## 4H-SiC (P63mc), Pd on C's site, 4H polytype, hexagonal (h) C site, charge +2, no free-carrier scattering, 1e20 defects/cm³
PBEsol (partly with r2SCAN force constants) + T-matrix and Boltzmann transport results
remark: the same calculation in r2SCAN missed its lab check on dopants that give free carriers; the defect's scattering is probably a little low; from a small supercell, whose images affect the defect strongly
avg. phonon-defect relaxation rate 1/τ_def (f = 2 THz): 510 ns⁻¹
avg. phonon-defect relaxation rate 1/τ_def (f = 3 THz): 19 ns⁻¹
avg. phonon-defect relaxation rate 1/τ_def (f = 4 THz): 14 ns⁻¹
avg. phonon-defect relaxation rate 1/τ_def (f = 6 THz): 33 ns⁻¹
avg. phonon-defect relaxation rate 1/τ_def (f = 8 THz): 100 ns⁻¹
avg. phonon-defect relaxation rate 1/τ_def (f = 12 THz): 120 ns⁻¹

## C (Fd-3m), Cr on C's site, neutral, 2 unpaired electrons, 1e20 defects/cm³
HSE06 (partly with r2SCAN force constants) + T-matrix and Boltzmann transport results
remark: the same calculation in r2SCAN missed its lab check; leaves out scattering by the defect's spin or reorientation; from a small supercell, whose images affect the defect strongly
avg. phonon-defect relaxation rate 1/τ_def (f = 4 THz): 1.7 ns⁻¹
avg. phonon-defect relaxation rate 1/τ_def (f = 6 THz): 61 ns⁻¹
avg. phonon-defect relaxation rate 1/τ_def (f = 8 THz): 270 ns⁻¹
avg. phonon-defect relaxation rate 1/τ_def (f = 12 THz): 64 ns⁻¹
avg. phonon-defect relaxation rate 1/τ_def (f = 16 THz): 150 ns⁻¹
avg. phonon-defect relaxation rate 1/τ_def (f = 24 THz): 120 ns⁻¹

## 2H-AlN, vacancy on the N sublattice, charge +3, no free-carrier scattering, 1e20 defects/cm³
PBEsol (partly with r2SCAN force constants) + T-matrix and Boltzmann transport results
remark: the same calculation in r2SCAN missed its lab check on dopants that give free carriers; the defect's scattering is probably a little low; a lower structure may have been missed; this charge state may not be the stable one
avg. phonon-defect relaxation rate 1/τ_def (f = 2 THz): 1.5 ns⁻¹
avg. phonon-defect relaxation rate 1/τ_def (f = 3 THz): 8.7 ns⁻¹
avg. phonon-defect relaxation rate 1/τ_def (f = 4 THz): 34 ns⁻¹
avg. phonon-defect relaxation rate 1/τ_def (f = 6 THz): 270 ns⁻¹
avg. phonon-defect relaxation rate 1/τ_def (f = 8 THz): 180 ns⁻¹
avg. phonon-defect relaxation rate 1/τ_def (f = 12 THz): 120 ns⁻¹

## zinc-blende GaAs, iodine dopant on an arsenic site (IAs), charge +2, no free-carrier scattering, 1e20 defects/cm³
r2SCAN + T-matrix and Boltzmann transport results
remark: this method missed its lab check on dopants that give free carriers; the defect's scattering is probably a little low
avg. phonon-defect relaxation rate 1/τ_def (f = 0.5 THz): 0.048 ns⁻¹
avg. phonon-defect relaxation rate 1/τ_def (f = 1 THz): 1.1 ns⁻¹
avg. phonon-defect relaxation rate 1/τ_def (f = 1.5 THz): 16 ns⁻¹
avg. phonon-defect relaxation rate 1/τ_def (f = 2 THz): 66 ns⁻¹
avg. phonon-defect relaxation rate 1/τ_def (f = 3 THz): 42 ns⁻¹
avg. phonon-defect relaxation rate 1/τ_def (f = 4 THz): 67 ns⁻¹

## beta-Ga2O3 (C2/m), N on O's site, threefold (two tetrahedral Ga neighbors) O site, charge +1, N relaxed off the site, no free-carrier scattering, 1e20 defects/cm³
r2SCAN + T-matrix and Boltzmann transport results
remark: this method missed its lab check on dopants that give free carriers; the defect's scattering is probably a little low
avg. phonon-defect relaxation rate 1/τ_def (f = 1.5 THz): 0.81 ns⁻¹
avg. phonon-defect relaxation rate 1/τ_def (f = 2 THz): 3.9 ns⁻¹
avg. phonon-defect relaxation rate 1/τ_def (f = 3 THz): 15 ns⁻¹
avg. phonon-defect relaxation rate 1/τ_def (f = 4 THz): 63 ns⁻¹
avg. phonon-defect relaxation rate 1/τ_def (f = 6 THz): 79 ns⁻¹

## zinc-blende AlP (F-43m), W on Al's site, charge +1, 2 unpaired electrons, no free-carrier scattering, 1e20 defects/cm³
r2SCAN + T-matrix and Boltzmann transport results
remark: this method missed its lab check on dopants that give free carriers; the defect's scattering is probably a little low; leaves out scattering by the defect's spin or reorientation
avg. phonon-defect relaxation rate 1/τ_def (f = 1 THz): 1.6 ns⁻¹
avg. phonon-defect relaxation rate 1/τ_def (f = 1.5 THz): 14 ns⁻¹
avg. phonon-defect relaxation rate 1/τ_def (f = 2 THz): 150 ns⁻¹
avg. phonon-defect relaxation rate 1/τ_def (f = 3 THz): 150 ns⁻¹
avg. phonon-defect relaxation rate 1/τ_def (f = 4 THz): 86 ns⁻¹
avg. phonon-defect relaxation rate 1/τ_def (f = 6 THz): 80 ns⁻¹

## zinc-blende InAs, antimony dopant on an indium site (SbIn), charge +2, no free-carrier scattering, 1e20 defects/cm³
r2SCAN + T-matrix and Boltzmann transport results
remark: this method missed its lab check on dopants that give free carriers; the defect's scattering is probably a little low; the host's gap nearly or wholly closes in this functional
avg. phonon-defect relaxation rate 1/τ_def (f = 0.5 THz): 0.013 ns⁻¹
avg. phonon-defect relaxation rate 1/τ_def (f = 1 THz): 0.46 ns⁻¹
avg. phonon-defect relaxation rate 1/τ_def (f = 1.5 THz): 34 ns⁻¹
avg. phonon-defect relaxation rate 1/τ_def (f = 2 THz): 31 ns⁻¹

## cubic BAs (F-43m), hydrogen interstitial (H(i)), charge -1, no free-carrier scattering, 1e20 defects/cm³
r2SCAN + T-matrix and Boltzmann transport results
remark: this method missed its lab check on dopants that give free carriers
avg. phonon-defect relaxation rate 1/τ_def (f = 1.5 THz): 0.19 ns⁻¹
avg. phonon-defect relaxation rate 1/τ_def (f = 2 THz): 0.65 ns⁻¹
avg. phonon-defect relaxation rate 1/τ_def (f = 3 THz): 5.2 ns⁻¹
avg. phonon-defect relaxation rate 1/τ_def (f = 4 THz): 33 ns⁻¹
avg. phonon-defect relaxation rate 1/τ_def (f = 6 THz): 40 ns⁻¹
avg. phonon-defect relaxation rate 1/τ_def (f = 8 THz): 32 ns⁻¹